First-principles data

crystal	symmetry	theory	remark	result
Mg5Zn2In	I4/mcm	r2SCAN	-	rigidity modulus 18.0 GPa; modulus of elasticity in tension 47.9 GPa; Poisson ratio (ν) 0.33; theoretical density 3.68 g/cm3; bulk modulus −V(∂P/∂V) 46.4 GPa; universal anisotropy index (5G_V/G_R + K_V/K_R − 6) 0.19
InRhMg3	Cmcm	r2SCAN	-	width of the photon-energy range with hyperbolic dispersion 0.00 eV; avg. Im ε_inter for λ from 800 to 2500 nm 38
Cr4Bi3LaO12	Pm	r2SCAN+U	-	density-of-states mass of conduction electrons 1.9 m_0; conduction band effective density of states N_c at room temperature 6.7e+19 cm^-3; energy offset of the next same-spin conduction band 0.00 eV; effective mass (holes) 1.9 m_0; density-of-states mass m_d* for holes 2.4 m_0; VB effective density of states at room temperature 9.3e+19 cm^-3
Pd8As2Te	C2/m	r2SCAN	-	electron occupation of the 4d subshell per palladium atom 9.3; occupied Pd 4d band centre relative to E_F -3.05 eV; electron occupation of the 4s subshell per arsenic atom 1.6; occupied As 4s band centre relative to E_F -12.36 eV; electron occupation of the 4p subshell per arsenic atom 3.4; occupied As 4p band centre relative to E_F -5.15 eV
MgPbF6	R-3	r2SCAN	-	conduction-band effective mass 0.88 m_0
Np2AcLiN4	Cmcm	r2SCAN	-	average Bader volume of Li 2.8 Å³; average Bader volume of Ac 22.4 Å³; average Bader volume of Np 17.2 Å³; average Bader volume of N 14.9 Å³
ZnSr5	P4/mmm	r2SCAN	-	electron occupation of the 3d subshell per zinc atom 10; occupied Zn 3d band centre relative to E_F -7.11 eV
Pt2RhIn	P4/mmm	r2SCAN	metallic, and in good metals electrons carry most of the heat	B/G 2.77; longitudinal speed of sound 4.49 km s⁻¹; shear-wave speed c_s 2.22 km s⁻¹; Debye velocity 2.49 km s⁻¹; θ_Debye 295 K; minimum phonon thermal conductivity 0.79 W/m·K
MnPS4	C2/m	r2SCAN+rVV10	-	net spin moment 0.00 μB/atom
Sc4GeCAs	I4mm	r2SCAN	-	average Bader volume of Sc 11.5 Å³; average Bader volume of Ge 35.5 Å³; average Bader volume of C 15.6 Å³; average Bader volume of As 34.6 Å³
Lu3Al2	P42/mnm	r2SCAN	-	average volume per atom 23.7 Å^3/atom
Mn5Nb4Sc	P4/mmm	r2SCAN	-	reflectance (λ = 450 nm) 57 %; reflectance (λ = 550 nm) 57 %; reflectance (λ = 633 nm) 59 %; reflectance (λ = 650 nm) 59 %
IrRuCaP2	P3221	r2SCAN	-	calculated fundamental gap including spin–orbit effects 0.00 eV
Cd2Rb2O3	P21/c	r2SCAN shifted to the HSE06 gap	-	calculated absorption onset energy minus bandgap 0.05 eV; direct absorption edge (α = 10 μm⁻¹) 2.80 eV; α at 589 nm (direct transitions only) 3.0 per μm; theoretical maximum power conversion efficiency of a 0.5 μm thick solar cell from direct absorption 22.3 %
murchisite (Cr5S6)	-	r2SCAN	-	plasma frequency 1.76 eV; RMS Fermi velocity 2.00 ×10⁵ m/s; λ × ρ_0 34.9 ×10⁻¹⁶ Ω m²; minimum plasma frequency 1.63 eV; largest principal value of ω_p 2.00 eV; product of bulk resistivity and mean free path (ρ_0λ) along the optimal axis 29.3 ×10⁻¹⁶ Ω m²
Nb2Mg2O7	C2/m	r2SCAN	-	electron occupation of the 4d subshell per niobium atom 2.6; occupied Nb 4d band center relative to the valence band maximum -3.38 eV; electron occupation of the 2p subshell per oxygen atom 5.0; occupied O 2p band center relative to the valence band maximum -2.07 eV